DFT results

Q: What does r²SCAN+SOC give for Au2Zn2Al (No. 13)?
A: The density of electronic states g(E) within roughly 0.4 eV on either side of the Fermi level is 0.279 states/eV per atom.

Q: What does r²SCAN+D3(BJ)-ATM give for germanium-site arsenic (As_Ge) in TaW4Ge2Si8 (No. 139) (25% As)?
A: The density of electronic states g(E) within roughly 0.4 eV on either side of the Fermi level is 0.176 states/eV per atom.